DFT results

r2SCAN+rVV10 with HSE06 band edges run on Cd2ZnTe2Se (Cmc21, no. 36), Te vacancy defect (Vac_Te) finished: transition level ε(2+/0) measured from the VBM = 0.68 eV, transition level ε(2+/0) measured down from the CBM = 1.07 eV
PBE0 run on w-aluminum nitride, Ga–C defect pair (Ga_Al–C_N) (remark: C_N–Ga_Al(+5) may not be converged) finished: transition level ε(5+/+) measured from the VBM = 0.78 eV
DD-RSH-CAM run on monoclinic ZrO2 (P21/c), F on O's site, site 4e at 0.43 0.17 0.66 (remark: further charges may be stable) finished: transition level ε(+/0) measured from the VBM = 5.77 eV, transition level ε(+/0) measured down from the CBM = 0.39 eV
DD-RSH-CAM run on BaSnS3 (Pnma), Sn on S's site, site 4c at 0.47 0.25 0.1 (remark: further charges may be stable) finished: transition level ε(4+/2+) measured from the VBM = 0.85 eV, transition level ε(4+/2+) measured down from the CBM = 1.18 eV, transition level ε(2+/0) measured from the VBM = 1.33 eV, transition level ε(2+/0) measured down from the CBM = 0.70 eV, transition level ε(0/-) measured from the VBM = 1.83 eV, transition level ε(0/-) measured down from the CBM = 0.20 eV